Calculations on Cu2CdVS2Se2 (space group Fmm2) with PBEsol+DMFT yield a largest long-lived d-shell local moment in the paramagnetic state of 1.349 Bohr magnetons, a max. d-shell μ_inst of 2.120 Bohr magnetons and a quasiparticle mass enhancement 1/Z of 2.428.
With PBEsol+DMFT, we obtain for orthorhombic FeCo (space group #38) (remark: doubtful: the result may owe much to the strain of another method's geometry) a largest long-lived d-shell local moment in the paramagnetic state of 0.660 Bohr magnetons and a quasiparticle mass enhancement 1/Z of 1.746.
Calculations on cubic ZrCoNiZn (space group #216) with PBEsol+DMFT yield a largest long-lived d-shell local moment in the paramagnetic state of 0.411 Bohr magnetons, a max. d-shell μ_inst of 1.447 Bohr magnetons and a quasiparticle mass enhancement 1/Z of 1.491.
Calculations on rhombohedral YCrF6 (space group #148) (at the lattice parameters of BiCrF6) with PBEsol+DMFT yield a largest long-lived d-shell local moment in the paramagnetic state of 2.939 Bohr magnetons and a max. d-shell μ_inst of 3.021 Bohr magnetons.
With PBEsol+DMFT, we obtain for monoclinic TiSnS4 (space group #8) a largest long-lived d-shell local moment in the paramagnetic state of 0.024 Bohr magnetons and a max. d-shell μ_inst of 1.414 Bohr magnetons.
With PBEsol+DMFT, we obtain for tetragonal Mn2GaSi (space group #123) a largest long-lived d-shell local moment in the paramagnetic state of 1.795 Bohr magnetons and a max. d-shell μ_inst of 2.491 Bohr magnetons.
With PBEsol+DMFT, we obtain for trigonal ZrVSe3Te (space group #156) a largest long-lived d-shell local moment in the paramagnetic state of 1.218 Bohr magnetons, a max. d-shell μ_inst of 2.140 Bohr magnetons and a quasiparticle mass enhancement 1/Z of 2.218.
Calculations on tetragonal VW (space group #129) with PBEsol+DMFT yield a largest long-lived d-shell local moment in the paramagnetic state of 0.179 Bohr magnetons, a max. d-shell μ_inst of 1.841 Bohr magnetons and a quasiparticle mass enhancement 1/Z of 1.174.
With PBEsol+DMFT, we obtain for tetragonal La2Ru2GeSi (space group #99) a largest long-lived d-shell local moment in the paramagnetic state of 0.038 Bohr magnetons, a max. d-shell μ_inst of 1.464 Bohr magnetons and a quasiparticle mass enhancement 1/Z of 1.046.
With PBEsol+DMFT, we obtain for 1T-TiSe2 (space group #164) a largest long-lived d-shell local moment in the paramagnetic state of 0.033 Bohr magnetons, a max. d-shell μ_inst of 1.471 Bohr magnetons and a quasiparticle mass enhancement 1/Z of 1.097.
Calculations on tetragonal TiPtAg (space group #107) with PBEsol+DMFT yield a largest long-lived d-shell local moment in the paramagnetic state of 0.123 Bohr magnetons, a max. d-shell μ_inst of 1.586 Bohr magnetons and a quasiparticle mass enhancement 1/Z of 1.143.
Calculations on rhombohedral Nb2GaAl3 (space group #166) (under 9 GPa) with PBEsol+DMFT yield a largest long-lived d-shell local moment in the paramagnetic state of 0.112 Bohr magnetons, a max. d-shell μ_inst of 1.743 Bohr magnetons and a quasiparticle mass enhancement 1/Z of 1.089.
Calculations on D022 VPt3 (space group #139) with PBEsol+DMFT yield a largest long-lived d-shell local moment in the paramagnetic state of 0.658 Bohr magnetons, a max. d-shell μ_inst of 1.976 Bohr magnetons and a quasiparticle mass enhancement 1/Z of 1.399.
Calculations on hexagonal TaTi2N3 (space group #186) (at the lattice parameters of TaW2N3) with PBEsol+DMFT yield a largest long-lived d-shell local moment in the paramagnetic state of 0.207 Bohr magnetons, a max. d-shell μ_inst of 1.404 Bohr magnetons and a quasiparticle mass enhancement 1/Z of 1.212.
With PBEsol+DMFT, we obtain for cubic VCoSi (space group #216) a largest long-lived d-shell local moment in the paramagnetic state of 0.076 Bohr magnetons and a max. d-shell μ_inst of 1.829 Bohr magnetons.
With PBEsol+DMFT, we obtain for rhombohedral Co (space group #166) a largest long-lived d-shell local moment in the paramagnetic state of 0.720 Bohr magnetons, a max. d-shell μ_inst of 1.608 Bohr magnetons and a quasiparticle mass enhancement 1/Z of 2.103.
With PBEsol+DMFT, we obtain for monoclinic InGaV2O8 (space group #12) a largest long-lived d-shell local moment in the paramagnetic state of 0.050 Bohr magnetons and a max. d-shell μ_inst of 1.474 Bohr magnetons.
With PBEsol+DMFT, we obtain for Zr2HfTi3O2 (space group Imm2) a largest long-lived d-shell local moment in the paramagnetic state of 0.118 Bohr magnetons, a max. d-shell μ_inst of 1.599 Bohr magnetons and a quasiparticle mass enhancement 1/Z of 1.118.
Calculations on 1T-VTe2 (space group P-3m1) with PBEsol+DMFT yield a largest long-lived d-shell local moment in the paramagnetic state of 1.089 Bohr magnetons, a max. d-shell μ_inst of 2.157 Bohr magnetons and a quasiparticle mass enhancement 1/Z of 2.083.
Calculations on trigonal BaYPd2Ga2 (space group #164) with PBEsol+DMFT yield a largest long-lived d-shell local moment in the paramagnetic state of 0.014 Bohr magnetons, a max. d-shell μ_inst of 0.708 Bohr magnetons and a quasiparticle mass enhancement 1/Z of 1.005.
With PBEsol+DMFT, we obtain for tetragonal Ta2WMo2 (space group #107) a largest long-lived d-shell local moment in the paramagnetic state of 0.090 Bohr magnetons, a max. d-shell μ_inst of 1.720 Bohr magnetons and a quasiparticle mass enhancement 1/Z of 1.046.
With PBEsol+DMFT, we obtain for RuPdO2 (space group R-3m) a largest long-lived d-shell local moment in the paramagnetic state of 0.412 Bohr magnetons, a max. d-shell μ_inst of 1.502 Bohr magnetons and a quasiparticle mass enhancement 1/Z of 1.503.
Calculations on ZrRuTe (space group F-43m) with PBEsol+DMFT yield a largest long-lived d-shell local moment in the paramagnetic state of 0.000 Bohr magnetons and a max. d-shell μ_inst of 1.417 Bohr magnetons.
Calculations on cubic Nb6PdRh (space group #200) with PBEsol+DMFT yield a largest long-lived d-shell local moment in the paramagnetic state of 0.111 Bohr magnetons, a max. d-shell μ_inst of 1.744 Bohr magnetons and a quasiparticle mass enhancement 1/Z of 1.133.